Q: What does r²SCAN give for the (0001) surface of alpha-quartz BeF2 (space group P3121) (12.2 Å film)?
A: The calculated band gap is 7.92 eV.